Simulation summary

* (110) ZnF2, ligand transfer F* + GeCl4 → Cl* + GeFCl3, which hands Cl to a top Zn atom (originally bonded to 5 F), 1.65 nm² cell: ωB97M-V//r2SCAN+rVV10 (remark: r2SCAN+rVV10 missed its lab check on barriers) forward activation barrier starting from the adsorbed reactant 0.56 eV, transition-state energy relative to the separated reactants -0.24 eV, reverse barrier from the adsorbed products 0.33 eV
* gallium arsenide (GaAs) in F-43m, O_i at the As-terminated core of the Lomer dislocation, Burgers vector 1/2⟨110⟩, line along ⟨110⟩, glide plane (001), core structure: 5/7 ring, one defect per 16.0 Å of line: r2SCAN meta-GGA (remark: this method missed its lab check in Si; may be much too strong, as the cell's other dislocations add to the shear; the crystal between the cell's cores is strongly sheared) defect–dislocation interaction energy at defect charge q = 0, with attraction counted as positive 1.40 eV
* S at a subsurface interstitial site of the Si-terminated hexagonal-phase MoSi2(10-11) surface, 1.4 S atoms/nm², most stable site 2.15 to 4.3 Å deep: rev-vdW-DF2 (remark: metastable, as a structure with a displaced host atom lies over 1 eV lower) maximum displacement of the host atoms 0.98 Å, elastic strain energy stored in the host lattice 3.75 eV
* MoHF4···Al(CH3)2F product complex formed by gas-phase ligand exchange between MoF5 and AlH(CH3)2, doublet: ωB97M-V//ωB97X-D3(BJ) (ωB97X-V for some structures) (remark: not checked against measurements) relative enthalpy ΔH at 298 K (isolated reactants taken as zero) -236.8 kJ/mol
* 4H-SiC in P63mc, K on Si's site, 4H polytype, quasi-cubic (k) Si site, charge +1, 2 unpaired electrons: PBEsol (partly with r2SCAN force constants) + T-matrix (remark: not checked against measurements; the defect's scattering is probably a little low; a charged defect's resonance can depend on the cell's size; leaves out scattering by the defect's spin or reorientation; from a small supercell, whose images affect the defect strongly) lowest resonance frequency in phonon scattering from the phase shifts, including broad resonances 3.2 THz
* amorphous In-Ga-Zn oxide (In:Ga:Zn = 3:1:1), Zn atom (bonded to 4 O at 1.89 to 2.09 Å), defect-free, quenched sample 6: LAK on r2SCAN geometries (remark: such values missed their lab check; a learned potential made the glass) ⁶⁷Zn quadrupole coupling C_Q (eQV_zz/h) -25.7 MHz
* Te-site-doped CdTe (F-43m) with 4.5×10²⁰ As atoms per cm³ (3.12% of that sublattice), periodic array of neutral dopants, at the undoped r2SCAN+rVV10 lattice, no spin-orbit coupling: LAK on r2SCAN geometries (remark: not checked against measurements) Fermi energy below the valence band edge for jellium doping of the pure host to the same hole density 0.125 eV
* W vacancy (V_W) close to the interface between amorphous Al2O3 and the underlying monolayer WSe2, 3.2 Å into the monolayer WSe2 from interface 2, at a site bonded to 6 Se: TASK (remark: one site in one model; shallow levels aren't counted; includes a wider rearrangement of the stack; the carrier is trapped on other atoms nearby; a broken-symmetry spin state) most stable charge state for EF at the valence band maximum of monolayer WSe2 0.00 e, stable charge state with the Fermi level at the conduction band minimum of monolayer WSe2 -3 e
* β-Si3N4(0001) surface with 6.0 NH2 and 6.0 NH groups per nm², etch step (*N)2SiF2 + HF(g) + H2O(g) → (*N)SiF3 + *NH + H2O(g) (HF breaking the Si-N back bond, with H2O as the proton's relay; once the site has reacted with 1 HF; the site also has a dative bond to *NH2), 1.50 nm² cell: r2SCAN+rVV10 (remark: this method missed its lab check on barriers; a higher saddle may lie on the way; a lower path may exist) forward activation barrier starting from the adsorbed reactant 1.25 eV, transition-state energy relative to the separated reactants -0.19 eV, reverse barrier from the adsorbed products 1.00 eV
* a single P adatom on bare ZrN(100): transition-state theory on rev-vdW-DF2 with r2SCAN+rVV10's prefactor (remark: the same calculation in r2SCAN+rVV10 missed its lab check on barriers; the program warned about an electronic state) rate constant k_hop(25 °C) per path, easiest direction 4.8e-11 s⁻¹, rate constant k_hop(100 °C) per path, easiest direction 2.2e-06 s⁻¹, rate constant k_hop(250 °C) per path, easiest direction 0.46 s⁻¹, rate constant k_hop(400 °C) per path, easiest direction 410 s⁻¹
* beta-Ga2O3 in C2/m, Au on Ga's site, on the Ga site with 6 O neighbours at a mean 2.00 Å, net spin 1 μB at charge +1 and 0 μB at charge 0: DD-r2SCAN + one-dimensional multiphonon theory with HSE06 coupling (remark: from an extrapolated curve; other routes probably dominate; depends on where the coupling is taken; such values missed their lab check badly, and real capture can be far faster) direct non-radiative multiphonon capture cross-section for electrons at 300 K, defect initially in charge state +1 5.5e-20 cm²
* 0.25 ML O(hcp)/Ru(0001)-(2×2), surface Ru atom (bonded to O and 9 Ru, and to Br of the adsorbate; 1.1 Å below the adsorbate-free surface's top heavy atom; one of 2 alike) beside intact adsorbed TiBr4, coverage 0.99 per nm²: r2SCAN on r2SCAN+rVV10 geometries (remark: partly dissociated, with a bond stretched by over 18%; at best metastable, as a reacted form is lower; a bond of the surface opens) Bader atomic charge q(Ru) in the electronic ground state 0.29 e, Bader charge on core-ionised Ru, counting the hole's positive charge -0.02 e
* gas-phase dissociative ionization e⁻ + Ti(NMe2)(OH)3 → Ti(OH)3 + NMe2⁺ (rearranged) + 2 e⁻: ωB97M-V//ωB97X-D3(BJ) (remark: not checked against measurements) thermochemical threshold at 0 K 8.61 eV
* Ni on Al sites at the coincidence-matched interface of bilayer graphene with Al3Sc(111), one solute atom per 0.87 nm², matched at 3:16 surface cells, rotated by 30°, graphene strained by 1.8% and 1.8%: rev-vdW-DF2 (remark: the same calculation in r2SCAN missed its lab check; an idealized interface, with no sites tried inside the graphene) Rice-Wang embrittlement energy per solute atom, signed negative for embrittlers and positive for cohesion enhancers, solute ending up on the Al3Sc fracture surface 0.03 eV
* BN in F-43m, Cu on B's site, net spin 1 μB at charge -1 and 0 μB at charge -2: HSE06 hybrid DFT ΔQ in the one-dimensional configuration coordinate diagram (-1/-2) 0.47 amu^½ Å, largest atom displacement on changing charge state, -1/-2 0.05 Å
* unmodified RuAl (110) surface, ordered monolayer of the alkyne C8H6 (R-C≡CH → RCC* + ½ H2, R = phenyl), 3.19 molecules per nm², 2 per cell: rev-vdW-DF2 (remark: not checked against measurements; r2SCAN+rVV10's magnetism here may be an artefact) SAM formation energy per molecule vs the unfunctionalized surface and gas-phase precursor (negative if exothermic) -2.51 eV, areal reaction energy ΔE/A (uncoated surface and gas as reference, ΔE < 0 favorable) -8.0 eV/nm², bare-surface work function Φ0 4.95 eV